one-shot HSE06 on r2SCAN+rVV10 orbitals and geometries gives an m-ZrO2 (011) slab in vacuum (P21/c, 8 cation layers) (with 3 × (O replaced by 2 F) on each face per 38 Å² cell) (remark: not checked against measurements; the k-mesh can miss a band edge) an average ionization potential of the two surfaces of 10.50 eV, an average electron affinity (EA) of the top and bottom surfaces of 4.70 eV and a theoretical electronic band gap (counting any surface states) of 5.80 eV.